Computed values

alpha-Al2O3 (space group R-3c), Ge on Al's site next to Ge on Al's site, charge -1, spin 1/2, about C1 symmetry, nucleus: O with 2 Al at 1.80 to 1.92 Å and 2 Ge at 1.90 to 2.15 Å, 1.9 Å from the atom with the most spin | hybrid DFT (HSE06) (remark: this charge is never the stable one) | ¹⁷O HFC principal value A<sub>ii</sub> (lowest in magnitude): -20.6 MHz | intermediate-magnitude principal value of the ¹⁷O hyperfine tensor: -20.6 MHz | oxygen-17 hyperfine interaction tensor eigenvalue farthest from zero: -52.0 MHz | core spin-polarisation contribution to A<sub>iso</sub>(¹⁷O): 8.06 MHz
m-HfO<sub>2</sub>, silicon–lithium defect pair (Si<sub>Hf</sub>–Li<sub>i</sub>), charge 0, spin 1/2, about C1 symmetry, nucleus: O with 1 Li at 2.04 Å and 3 Hf at 2.10 to 2.15 Å, 2.87 Å from the atom with the most spin | hybrid DFT (HSE06) (remark: this charge is never the stable one) | ¹⁷O HFC principal value A<sub>ii</sub> (lowest in magnitude): -28.6 MHz | intermediate-magnitude principal value of the ¹⁷O hyperfine tensor: -28.8 MHz | oxygen-17 hyperfine interaction tensor eigenvalue farthest from zero: -43.9 MHz | core spin-polarisation contribution to A<sub>iso</sub>(¹⁷O): 3.54 MHz